Computed values

compound & space group & system & theory & remark & result \\
\hline
InAl$_2$P$_2$Sb & #119 & at 8 GPa & DFT (PBEsol) & - & theoretical E$_g$^dir 0.928 eV \\
SrNiGeZn2 & Cmcm & - & r2SCAN+rVV10 & - & E$_f$ -0.33 eV atom⁻¹ \\
HgCdC$_4$N$_4$S$_4$ & #82 & +1.5% uniaxial strain along [100] & r2SCAN meta-GGA & - & ΔE vs. the undeformed cell 0.284 meV/atom; uniaxial stress σ (positive in tension) 0.302 GPa \\
Zr2B & R3m & - & SevenNet-l3i5 (machine-learned potential) & without LO-TO splitting & highest phonon wavenumber at q = 0 (without LO–TO splitting) 649 1/cm \\